{"formula": "YZn12", "sg": "I4/mmm, no. 139", "xc": "r2SCAN", "Y-4d N(EF) per eV per Y atom": 0.52, "Zn-3d N(EF) per eV per Zn atom": 0.005}
{"formula": "Ta3WMo2", "sg": "P4/mmm", "xc": "r2SCAN", "Ta-5d N(EF) per eV per Ta atom": 0.42, "W-5d N(EF) per eV per W atom": 0.68, "Mo-4d N(EF) per eV per Mo atom": 0.66}
{"formula": "CaZnPb", "sg": "P63/mmc", "xc": "r2SCAN", "Ca-3d N(EF) per eV per Ca atom": 0.092, "Zn-3d N(EF) per eV per Zn atom": 0.002, "Pb-6s N(EF) per eV per Pb atom": 0.006, "Pb-6p N(EF) per eV per Pb atom": 0.060}
{"formula": "TaGa", "sg": "Cmcm, no. 63", "xc": "r2SCAN", "Ta-5d N(EF) per eV per Ta atom": 0.37, "Ga-4s N(EF) per eV per Ga atom": 0.004, "Ga-4p N(EF) per eV per Ga atom": 0.040}
{"formula": "Hf6PdC4", "sg": "Cmcm", "xc": "r2SCAN", "Hf-5d N(EF) per eV per Hf atom": 0.36, "Pd-4d N(EF) per eV per Pd atom": 0.16, "C-2p N(EF) per eV per C atom": 0.082}
{"formula": "MnFe2PtN", "sg": "P4/mmm, no. 123", "xc": "r2SCAN", "Mn-3d N(EF) per eV per Mn atom": 0.31, "Fe-3d N(EF) per eV per Fe atom": 0.90, "Pt-5d N(EF) per eV per Pt atom": 0.22, "N-2p N(EF) per eV per N atom": 0.11}
{"formula": "Sc3AgGa", "sg": "Cmcm, no. 63", "xc": "r2SCAN", "Sc-3d N(EF) per eV per Sc atom": 0.80, "Ag-4d N(EF) per eV per Ag atom": 0.099, "Ga-4s N(EF) per eV per Ga atom": 0.012, "Ga-4p N(EF) per eV per Ga atom": 0.30}
{"formula": "ScCoGa5", "sg": "P4/mmm", "xc": "r2SCAN", "Sc-3d N(EF) per eV per Sc atom": 0.41, "Co-3d N(EF) per eV per Co atom": 0.57, "Ga-4s N(EF) per eV per Ga atom": 0.030, "Ga-4p N(EF) per eV per Ga atom": 0.17}
{"formula": "Ni14PtSn", "sg": "Amm2, no. 38", "xc": "r2SCAN", "Ni-3d N(EF) per eV per Ni atom": 0.98, "Pt-5d N(EF) per eV per Pt atom": 0.35, "Sn-5s N(EF) per eV per Sn atom": 0.068, "Sn-5p N(EF) per eV per Sn atom": 0.19}
{"formula": "Ba2Ag4Zn3Ga", "sg": "P-4m2, no. 115", "xc": "r2SCAN", "Ba-5d N(EF) per eV per Ba atom": 0.71, "Ag-4d N(EF) per eV per Ag atom": 0.037, "Zn-3d N(EF) per eV per Zn atom": 0.005, "Ga-4s N(EF) per eV per Ga atom": 0.037, "Ga-4p N(EF) per eV per Ga atom": 0.95}
{"formula": "Li2Tm3Ge3", "sg": "Cmcm, no. 63", "xc": "r2SCAN", "Tm-5d N(EF) per eV per Tm atom": 0.35, "Ge-4s N(EF) per eV per Ge atom": 0.010, "Ge-4p N(EF) per eV per Ge atom": 0.18}
{"formula": "HfWMn", "sg": "Imma, no. 74", "xc": "r2SCAN", "Hf-5d N(EF) per eV per Hf atom": 0.38, "W-5d N(EF) per eV per W atom": 0.36, "Mn-3d N(EF) per eV per Mn atom": 0.44}
{"formula": "Pd4Cu2B", "sg": "C2/m, no. 12", "xc": "r2SCAN", "Pd-4d N(EF) per eV per Pd atom": 0.22, "Cu-3d N(EF) per eV per Cu atom": 0.14, "B-2p N(EF) per eV per B atom": 0.24}
{"formula": "Ni5Cu2Al", "sg": "Pbam, no. 55", "xc": "r2SCAN", "Ni-3d N(EF) per eV per Ni atom": 0.82, "Cu-3d N(EF) per eV per Cu atom": 0.19, "Al-3p N(EF) per eV per Al atom": 0.26}
{"formula": "Ti4Rh3", "sg": "R-3", "xc": "r2SCAN", "Ti-3d N(EF) per eV per Ti atom": 0.92, "Rh-4d N(EF) per eV per Rh atom": 0.64}
{"formula": "HfTa5", "sg": "Cmmm", "xc": "r2SCAN", "Hf-5d N(EF) per eV per Hf atom": 1.08, "Ta-5d N(EF) per eV per Ta atom": 1.08}
{"formula": "Ni12Pd2Si7", "sg": "P-6, no. 174", "xc": "r2SCAN", "Ni-3d N(EF) per eV per Ni atom": 0.34, "Pd-4d N(EF) per eV per Pd atom": 0.17, "Si-3p N(EF) per eV per Si atom": 0.22}
{"formula": "Ti5Al2C3 MAX phase", "xc": "r2SCAN", "Ti-3d N(EF) per eV per Ti atom": 0.51, "Al-3p N(EF) per eV per Al atom": 0.13, "C-2p N(EF) per eV per C atom": 0.030}
{"formula": "Pd8Sn2S", "sg": "Immm, no. 71", "xc": "r2SCAN", "Pd-4d N(EF) per eV per Pd atom": 0.24, "Sn-5s N(EF) per eV per Sn atom": 0.055, "Sn-5p N(EF) per eV per Sn atom": 0.39, "S-3p N(EF) per eV per S atom": 0.21}
{"formula": "YbOsO3", "sg": "Cmcm, no. 63", "xc": "r2SCAN", "Yb-5d N(EF) per eV per Yb atom": 0.024, "Yb-4f N(EF) per eV per Yb atom": 3.77, "Os-5d N(EF) per eV per Os atom": 0.88, "O-2p N(EF) per eV per O atom": 0.10}
{"formula": "AgCuHgGeSe4", "sg": "I-4, no. 82", "xc": "r2SCAN+rVV10", "Ag-4d N(EF) per eV per Ag atom": 0.003, "Cu-3d N(EF) per eV per Cu atom": 0.010, "Hg-5d N(EF) per eV per Hg atom": 0.001, "Ge-4s N(EF) per eV per Ge atom": 0.00, "Ge-4p N(EF) per eV per Ge atom": 0.00, "Se-4p N(EF) per eV per Se atom": 0.006}
{"formula": "SrFe2PN", "sg": "Cmcm", "xc": "r2SCAN", "Sr-4d N(EF) per eV per Sr atom": 0.039, "Fe-3d N(EF) per eV per Fe atom": 0.23, "P-3p N(EF) per eV per P atom": 0.028, "N-2p N(EF) per eV per N atom": 0.063}
{"formula": "MnP-type PdSn", "xc": "r2SCAN", "Pd-4d N(EF) per eV per Pd atom": 0.14, "Sn-5s N(EF) per eV per Sn atom": 0.069, "Sn-5p N(EF) per eV per Sn atom": 0.25}
{"formula": "GeP2 (germanium diphosphide)", "sg": "Pa-3, no. 205", "xc": "r2SCAN", "Ge-4s N(EF) per eV per Ge atom": 0.095, "Ge-4p N(EF) per eV per Ge atom": 0.045, "P-3p N(EF) per eV per P atom": 0.23}
{"formula": "Y2Co2Ga3", "sg": "C2/m, no. 12", "xc": "r2SCAN", "Y-4d N(EF) per eV per Y atom": 0.65, "Co-3d N(EF) per eV per Co atom": 0.78, "Ga-4s N(EF) per eV per Ga atom": 0.033, "Ga-4p N(EF) per eV per Ga atom": 0.30}
{"formula": "SrPdGa", "sg": "P2_1/c, no. 14", "xc": "r2SCAN", "Sr-4d N(EF) per eV per Sr atom": 0.27, "Pd-4d N(EF) per eV per Pd atom": 0.12, "Ga-4s N(EF) per eV per Ga atom": 0.030, "Ga-4p N(EF) per eV per Ga atom": 0.55}
{"formula": "Ca3Pt8Sb", "sg": "R3m, no. 160", "xc": "r2SCAN", "Ca-3d N(EF) per eV per Ca atom": 0.18, "Pt-5d N(EF) per eV per Pt atom": 0.45, "Sb-5s N(EF) per eV per Sb atom": 0.018, "Sb-5p N(EF) per eV per Sb atom": 0.86}
{"formula": "LaIrGeN", "sg": "P4/nmm", "xc": "r2SCAN", "La-5d N(EF) per eV per La atom": 0.32, "La-4f N(EF) per eV per La atom": 0.066, "Ir-5d N(EF) per eV per Ir atom": 0.32, "Ge-4s N(EF) per eV per Ge atom": 0.040, "Ge-4p N(EF) per eV per Ge atom": 0.15, "N-2p N(EF) per eV per N atom": 0.12}
{"formula": "SrZnAs2", "sg": "I4/mmm", "xc": "r2SCAN", "Sr-4d N(EF) per eV per Sr atom": 0.22, "Zn-3d N(EF) per eV per Zn atom": 0.001, "As-4s N(EF) per eV per As atom": 0.009, "As-4p N(EF) per eV per As atom": 0.23}
{"formula": "Y4SiSe3", "sg": "Cmmm", "xc": "r2SCAN", "Y-4d N(EF) per eV per Y atom": 0.57, "Si-3p N(EF) per eV per Si atom": 0.10, "Se-4p N(EF) per eV per Se atom": 0.070}
{"formula": "SrZr2Se4", "sg": "Cmcm", "xc": "r2SCAN+rVV10", "Sr-4d N(EF) per eV per Sr atom": 0.043, "Zr-4d N(EF) per eV per Zr atom": 1.02, "Se-4p N(EF) per eV per Se atom": 0.073}
{"formula": "CaMgRh", "sg": "Pnma", "xc": "r2SCAN", "Ca-3d N(EF) per eV per Ca atom": 0.28, "Rh-4d N(EF) per eV per Rh atom": 0.29}